DFT results

Cu$_2$PbO$_4$ [I4$_1$/a, #88]
functional: r2SCAN+U with the gap of HSE06, with independent particles
thin-film extinction coefficient (k) at λ = 193 nm: 0.78
193 nm refractive index (RI) of the film: 1.59

WTiB$_2$ [Amm2, #38]
functional: r2SCAN, with independent particles
thin-film extinction coefficient (k) at λ = 193 nm: 2.28
193 nm refractive index (RI) of the film: 2.00
layer thickness d (OD = 3, λ = 193 nm): 46 nm